Calculated properties

- bare molybdenum (110) substrate, band of the rock of CH3 bonded to C (mixed with the wag of CH2 bonded to C and Zn; the 2nd highest in wavenumber of 5 such; one mode per cell) at the reacting site after the step ZnEt2 → ZnEt* + Et*, in-plane cell area of 1.1 nm²: PBEsol (remark: not checked against measurements; the product may have lower forms) absolute IR intensity A per cell (E-field perpendicular to the surface) 31 km/mol
- bare Ru(0001) slab, intact adsorbed tBuOH, adsorption density 0.99 nm⁻²: r2SCAN on r2SCAN+rVV10 geometries work function after adsorption 3.83 eV
- reaction in water in which H₂O₂ oxidizes the Si–H bond of SiH(SiH₃)₂–H (a molecular model of silicon), 1 mol/L etchant, direct one-step oxidation, no extra explicit H2O: r2SCAN-D4/SMD//B3LYP-D4 (remark: this method missed its lab check; another saddle is lower in this method) Gibbs energy of activation at 25 °C taken as the largest increase from the reactants or any preceding minimum 149.8 kJ/mol, log10 of the per-bond transition state theory rate in s⁻¹ at 25 °C in 1 M etchant -13.4
- cubic GaAs, vacancy–beryllium complex (VAs–BeGa), charge -1, spin 1/2, about Cs symmetry, nucleus: As with 4 Ga at 2.45 to 2.49 Å, 2.49 Å from the atom with the most spin: HSE06 (remark: this charge is never the stable one; the isotropic part lacks core polarization; in a test radical the isotropic part was over 25% off the all-electron value) ⁷⁵As isotropic hfcc 127 MHz, ⁷⁵As anisotropic HFCC (A∥ − A_iso)/2 16.1 MHz
- gas-phase reaction RuH₂Cl₂ + H₂ → RuH₃Cl + HCl: r2SCAN-D4//ωB97X-D3(BJ) (remark: the same calculation in ωB97M-V missed its lab check on transition metals' reaction enthalpies; a species has a lower, rearranged form; a species is a high-lying singlet, not what would really form) reaction enthalpy ΔH_r (298 K) 137.8 kJ/mol
- PtF₆* + H* -> PtF₅* + HF* on Pt (111): harmonic transition-state theory on optB88-vdW//rev-vdW-DF2 (remark: the same calculation in rev-vdW-DF2 missed its lab check on barriers; the path may rise further; only an estimate, as no saddle converged) log10 of the site-normalized forward rate constant in s⁻¹ at unit coverages, 200 °C 8.5, log10 of the site-normalized forward rate constant in s⁻¹ at unit coverages, 300 °C 9.3, log10 of the site-normalized forward rate constant in s⁻¹ at unit coverages, 400 °C 9.9, log10 of the reverse rate constant in s⁻¹ at 300 °C, per site at unit coverages 0.3
- TiN/o-ZrO₂/TiN stack in short circuit ((001)-oriented Pca2_1 film, Ti-terminated (111) electrodes), 8 cation planes thick, rock-salt TiN strained to fit the film, abrupt single-domain model, polarization counted from cubic fluorite, with 1/2 O added for each outermost cation at its top interface, polarized toward the top interface, planes counted from the interface that the polarization points away from: r2SCAN+rVV10 (remark: not checked against measurements) g(E_F) for cation layer 1 0.25 per eV per cation, g(E_F) for cation layer 2 0.019 per eV per cation, g(E_F) for cation layer 3 0.0023 per eV per cation, g(E_F) for cation layer 4 0.00062 per eV per cation, g(E_F) for cation layer 5 0.0025 per eV per cation, g(E_F) for cation layer 6 0.030 per eV per cation
- zinc-blende SiGe (space group F-43m), Ag on Si's site, an ordered alloy, charge +1, spin 1, about Cs symmetry, nucleus: Ge with 3 Si at 2.37 to 2.40 Å and 1 Ag at 2.53 Å, 4.16 Å from the atom with the most spin, mean of 2 alike: r2SCAN on HSE06 geometries (remark: the isotropic part lacks core polarization) isotropic component of the germanium-73 hyperfine tensor -16.1 MHz, ⁷³Ge axial hyperfine parameter b (defined by A∥ = a + 2b) -6.37 MHz
- wurtzite GaN (space group P63mc), N on Ga's site, charge -2, spin 1, about C1 symmetry, nucleus: Ga with 4 N at 1.91 to 1.93 Å, 1.91 Å from the atom with the most spin: PBEsol on HSE06 geometries (remark: the state is in doubt; the ground state is unsure) ⁶⁹Ga nuclear quadrupole coupling eQV_zz/h 24.5 MHz, net spin within the atom's Voronoi cell 0.061 electrons
- CuAu-I ordered InGaAs2 (space group P-4m2), Be on Ga's site, In and Ga in alternate (001) planes (the real alloy is mostly random), charge -1, atom: In with 4 As at 2.61 to 2.64 Å, 4.1 Å from the defect: r2SCAN ΔSCF (remark: such values missed their lab check, which had only other elements; one k-point can split like atoms by about 0.3 eV) change in indium 3d binding energy from its perfect-crystal value -0.24 eV, In 3d BE shift due to initial-state effects, relative to the perfect lattice -0.24 eV, final-state relaxation contribution to the In 3d BE shift from the perfect-lattice value 0.00 eV
- BaTiO₃/BaSnO₃ superlattice (perovskite structure, (111) orientation), 2/2 cation-plane sequence, zero-stress R-3m structure, pseudocubic axis convention a ≤ b ≤ c: LDA (remark: the same calculation in PBEsol on the r2SCAN+rVV10 structure missed its lab check) ε_∞ along a 5.42, ε_∞ along b 5.42, c-axis electronic dielectric constant 5.42
- beta-YF₃, interstitial argon (Arᵢ), using elemental reference phases for the atomic chemical potentials: HSE06 (remark: a lower state may be missing; not checked against measurements) midgap formation energy 5.42 eV, preferred defect charge q with the electron chemical potential at mid-gap 0.00 e, ΔE_f(q = 0) with the Fermi energy at the VBM 5.42 eV, ΔE_f(q = -2) with the Fermi energy at the VBM 23.52 eV, ΔE_f(q = -4) with the Fermi energy at the VBM 43.02 eV